r2SCAN run on VSn2 in Fddd, (010) surface, 4.7 Å film finished: WF = 4.13 eV
PBE run on GaAl2, (001)-oriented film, film thickness ~9 Å, {111}-oriented with respect to the parent cubic axes, Sn in place of the outermost Al finished: WF = 4.02 eV
PBEsol run on (11-20) rhombohedral CaSiGe surface in R3m, thickness t = 5.8 Å finished: WF = 3.61 eV
PBEsol run on (10-10) trigonal HfZr2N3 surface in P-3m1, thickness t = 5.5 Å finished: WF = 3.81 eV